With DFT-PBE, we obtain for Ti6GaBSb (P-6, No. 174) (at 4 GPa) an electronic DOS in a window of about ±0.2 eV centered on the Fermi energy of 0.659 states/eV per atom. With DFT-PBEsol, we obtain for TiTaAl2 (Pmmm, No. 47) (at 3 GPa) an electronic DOS in a window of about ±0.2 eV centered on the Fermi energy of 0.641 states/eV per atom. With DFT-r2SCAN, we obtain for ZrW2TiSi4 (Pm) (-1.5% biaxial strain in the (001) plane) an electronic DOS in a window of about ±0.2 eV centered on the Fermi energy of 0.632 states/eV per atom. Calculations on B2 NiMn (-4.5% uniaxial strain along [111]) with DFT-PBEsol yield an electronic DOS in a window of about ±0.2 eV centered on the Fermi energy of 0.832 states/eV per atom, an average band velocity magnitude at EF of 3.282 10⁵ m/s, a spin polarization ratio near the Fermi energy of -54.16 %, a maximum spin magnetic moment on a single atom of 3.287 Bohr magnetons, an E_strain of 26.12 meV/atom and a uniaxial stress σ (positive in tension) of -16.32 GPa.